Simulation summary

Calculations on the neutral Ag vacancy in Ag3 La1 Zn2 [P6/mmm] (36 atoms/cell) with HSE06 hybrid DFT yield a density of states within about 0.4 eV of the Fermi level of 0.478 states/eV per atom.
With PBEsol+U, we obtain for the neutral O vacancy (site 4 of 4) in Ag3 Mn1 O8 P2 [P1̄] (42 atoms/cell) a net spin moment of the cell of 12 μB and a largest spin moment on one atom of 3.889 μB.